First-principles data

monoclinic rubidium manganese uranium sulfide Rb$_2$MnU$_2$S$_6$ in C2/m by r2SCAN+rVV10 => Rb-site V$_{zz}$ -6.36 ×10²¹ V/m², EFG asymmetry parameter η at the Rb site 0.08, modulus of the rubidium nuclear quadrupole coupling e²Qq/h 20.5 MHz, highest nuclear quadrupole resonance frequency of rubidium 10.3 MHz, Mn-site V$_{zz}$ 1.60 ×10²¹ V/m², EFG asymmetry parameter η at the Mn site 0.94
In2HfBr6 in R-3 by r2SCAN+rVV10 => In-site V$_{zz}$ 1.37 ×10²¹ V/m², EFG asymmetry parameter η at the In site 0.00, modulus of the indium nuclear quadrupole coupling e²Qq/h 25.6 MHz, highest nuclear quadrupole resonance frequency of indium 4.26 MHz, Hf-site V$_{zz}$ 2.45 ×10²¹ V/m², EFG asymmetry parameter η at the Hf site 0.00
monoclinic silver gold sulfide AgAuS$_2$ in P2$_1$/c by r2SCAN meta-GGA => Ag-site V$_{zz}$ -17.5 ×10²¹ V/m², EFG asymmetry parameter η at the Ag site 0.28
orthorhombic barium nickel plutonium nitride BaNiPu$_2$N$_4$ in Cmcm by r2SCAN meta-GGA => Ba-site V$_{zz}$ 13.7 ×10²¹ V/m², EFG asymmetry parameter η at the Ba site 0.59, modulus of the barium nuclear quadrupole coupling e²Qq/h 78.3 MHz, highest nuclear quadrupole resonance frequency of barium 41.4 MHz, Ni-site V$_{zz}$ 4.82 ×10²¹ V/m², EFG asymmetry parameter η at the Ni site 0.19
Zr3MnPd12 in P4/mmm by r2SCAN meta-GGA => Mn-site V$_{zz}$ 0.49 ×10²¹ V/m², EFG asymmetry parameter η at the Mn site 0.00, modulus of the manganese nuclear quadrupole coupling e²Qq/h 3.94 MHz, highest nuclear quadrupole resonance frequency of manganese 1.18 MHz
tetragonal AgBaTeF in P4/nmm by r2SCAN+rVV10 => Te-site V$_{zz}$ 6.62 ×10²¹ V/m², EFG asymmetry parameter η at the Te site 0.00, F-site V$_{zz}$ -0.37 ×10²¹ V/m², EFG asymmetry parameter η at the F site 0.00
monoclinic rubidium scandium chromium oxide RbScCr$_2$O$_8$ in C2/m by r2SCAN meta-GGA => Rb-site V$_{zz}$ -3.89 ×10²¹ V/m², EFG asymmetry parameter η at the Rb site 0.06, modulus of the rubidium nuclear quadrupole coupling e²Qq/h 12.6 MHz, highest nuclear quadrupole resonance frequency of rubidium 6.28 MHz, Sc-site V$_{zz}$ -0.65 ×10²¹ V/m², EFG asymmetry parameter η at the Sc site 0.11
GdFe2AsN in Cmcm by r2SCAN meta-GGA => Gd-site V$_{zz}$ 10.5 ×10²¹ V/m², EFG asymmetry parameter η at the Gd site 0.23, modulus of the gadolinium nuclear quadrupole coupling e²Qq/h 322 MHz, highest nuclear quadrupole resonance frequency of gadolinium 162 MHz, Fe-site V$_{zz}$ -1.49 ×10²¹ V/m², EFG asymmetry parameter η at the Fe site 0.91
LaFe2SiC in Cmcm by r2SCAN meta-GGA => Si-site V$_{zz}$ 2.17 ×10²¹ V/m², EFG asymmetry parameter η at the Si site 0.09, C-site V$_{zz}$ -2.05 ×10²¹ V/m², EFG asymmetry parameter η at the C site 0.49
Am2Pd2Zn in Immm by r2SCAN meta-GGA => Pd-site V$_{zz}$ -10.4 ×10²¹ V/m², EFG asymmetry parameter η at the Pd site 0.96, modulus of the palladium nuclear quadrupole coupling e²Qq/h 166 MHz, highest nuclear quadrupole resonance frequency of palladium 44.1 MHz, Zn-site V$_{zz}$ 6.61 ×10²¹ V/m², EFG asymmetry parameter η at the Zn site 0.94
Cs2MoI2Cl4 in I4/mmm by r2SCAN+U+rVV10 => Cs-site V$_{zz}$ 4.22 ×10²¹ V/m², EFG asymmetry parameter η at the Cs site 0.00, modulus of the cesium nuclear quadrupole coupling e²Qq/h 0.350 MHz, highest nuclear quadrupole resonance frequency of cesium 0.075 MHz, Mo-site V$_{zz}$ -12.0 ×10²¹ V/m², EFG asymmetry parameter η at the Mo site 0.00
tetragonal SeO$_2$ in P4$_1$2$_1$2 by r2SCAN meta-GGA => Se-site V$_{zz}$ -37.4 ×10²¹ V/m², EFG asymmetry parameter η at the Se site 0.69, O-site V$_{zz}$ 14.6 ×10²¹ V/m², EFG asymmetry parameter η at the O site 0.18, modulus of the oxygen nuclear quadrupole coupling e²Qq/h 9.03 MHz, highest nuclear quadrupole resonance frequency of oxygen 2.69 MHz
monoclinic Sr$_8$RhAu$_2$ intermetallic in C2/m by r2SCAN meta-GGA => Rh-site V$_{zz}$ -2.76 ×10²¹ V/m², EFG asymmetry parameter η at the Rh site 0.46
monoclinic PuRbBrCl$_3$ in C2/m by r2SCAN+U => Rb-site V$_{zz}$ -1.89 ×10²¹ V/m², EFG asymmetry parameter η at the Rb site 0.77, modulus of the rubidium nuclear quadrupole coupling e²Qq/h 6.11 MHz, highest nuclear quadrupole resonance frequency of rubidium 3.34 MHz, Br-site V$_{zz}$ -11.8 ×10²¹ V/m², EFG asymmetry parameter η at the Br site 0.66
monoclinic sodium gallium rhodium oxide Na$_3$GaRh$_2$O$_6$ in C2/m by r2SCAN meta-GGA => Ga-site V$_{zz}$ 3.56 ×10²¹ V/m², EFG asymmetry parameter η at the Ga site 0.01, modulus of the gallium nuclear quadrupole coupling e²Qq/h 14.7 MHz, highest nuclear quadrupole resonance frequency of gallium 7.36 MHz, Rh-site V$_{zz}$ -1.14 ×10²¹ V/m², EFG asymmetry parameter η at the Rh site 0.01
tetragonal TaVPdAu intermetallic in P4mm by r2SCAN meta-GGA => Ta-site V$_{zz}$ 9.59 ×10²¹ V/m², EFG asymmetry parameter η at the Ta site 0.02, modulus of the tantalum nuclear quadrupole coupling e²Qq/h 735 MHz, highest nuclear quadrupole resonance frequency of tantalum 157 MHz, V-site V$_{zz}$ 1.68 ×10²¹ V/m², EFG asymmetry parameter η at the V site 0.10